First-principles data

compound, space group, system, method, remark, result
LaIrZn, P-6m2, -, WC, -, average volume per atom 21.3 Å^3/atom
Hf2ZrSe6, Cm, -, r2SCAN meta-GGA, -, formation energy -1.48 eV atom⁻¹
MgO6Sc2Zr, No. 146, -, GGA-PBEsol, -, average volume per atom 11.5 Å^3/atom
Nb3W5, Pmm2, -, r2SCAN+SOC, -, density of states N(E) averaged over approximately E_F ± 0.2 eV 0.771 states/eV per atom
tetragonal Fe2B, I4/mcm, at 16 GPa, HSE03, without LO-TO splitting, highest phonon wavenumber at q = 0 (without LO–TO splitting) 618 1/cm
TiNbAl6, C2/m, -, SevenNet-l3i5 (machine-learned potential), -, K_0 121 GPa
Ca2GaAl, Cmcm, -, PET-OMAD-S (machine-learned potential), -, minimum optical phonon frequency ω_min at the Γ point (imaginary modes negative) 89.23 1/cm
MoPt3, P4/mmm, -, PBEsol+DMFT, -, highest long-lived on-site d-electron moment in the paramagnetic (PM) phase 0.114 μ_B; largest instantaneous d-shell magnetic moment 1.770 μ_B; mass enhancement m*/m 1.047